DFT (r2SCAN) gives La3TiSb5 (P63/mcm) a volume of 28 Å³/atom.
SCAN0 gives SiSe2 (P-3m1) (under uniaxial strain of -1% in the [11-20] direction) a computed smallest direct gap of 2.845 eV.